First-principles data

[ωB97M-V/SMD//B3LYP-D4] acidic Ge–O hydrolysis (cluster: GeH2(SiH3)-OH, model for: SiGe, etchant: aq. H3O⁺), associative pathway, 3 additional explicit waters, etchant concentration 1 mol/L (remark: this method missed its lab check): ΔG‡(25 °C, largest rise from reactants or any earlier minimum) = 32.3 kJ mol⁻¹, log₁₀(k_TST/s⁻¹) per bond (25 °C, [etchant] = 1 M) = 7.1, log10 k_Eyring (second order, per bond, k in L mol⁻¹ s⁻¹, dilute limit, 25 °C) = 7.1